Ir3Ge7-type trimolybdenum heptaantimonide, tin substituting for antimony (Sn<sub>Sb</sub>) (7-fold site), 1 of 28 replaced by TPSS (remark: doubtful: it includes the strain energy of another functional's geometry) -> ΔE<sub>sub</sub> 0.46 eV
titanium ruthenium telluride (TiRuTe) [F-43m], antimony substituting for tellurium (Sb<sub>Te</sub>), 1 of 8 replaced by PET-OMat-S (machine-learned potential) -> ΔE<sub>sub</sub> 0.15 eV
beryllium nickel silicide (Be<sub>4</sub>NiSi) [F-43m], germanium substituting for silicon (Ge<sub>Si</sub>), 1 of 8 replaced by WC (remark: doubtful: it includes the strain energy of another functional's geometry) -> ΔE<sub>sub</sub> 0.59 eV
Li-Ag-Ga compound LiAg<sub>2</sub>Ga [Fm-3m], mercury substituting for gallium (Hg<sub>Ga</sub>), 1 of 8 replaced by vdW-DF (remark: doubtful: it includes the strain energy of another functional's geometry) -> ΔE<sub>sub</sub> 0.00 eV
orthorhombic platinum monosilicide [Pnma], aluminum substituting for silicon (Al<sub>Si</sub>), 1 of 16 replaced by SevenNet-l3i5 (machine-learned potential) -> ΔE<sub>sub</sub> -0.89 eV
magnesium zinc telluride (MgZn<sub>3</sub>Te<sub>4</sub>) [Pmm2], antimony substituting for zinc (Sb<sub>Zn</sub>) (site 2 of 2), 1 of 12 replaced by r²SCAN+rVV10 (remark: doubtful: it includes the strain energy of another functional's geometry) -> ΔE<sub>sub</sub> 2.92 eV
full-Heusler TiAlRu<sub>2</sub>, manganese substituting for ruthenium (Mn<sub>Ru</sub>), 1 of 16 replaced by GGA-PBEsol (remark: doubtful: the reference from which the result counts may be unsound) -> ΔE<sub>sub</sub> 0.56 eV
CdSn2O3 [C2/m], Cl substituting for O (next to 1 Cd and 3 Sn), 1 in 18 by r²SCAN+D3(BJ) -> ΔE<sub>sub</sub> 2.34 eV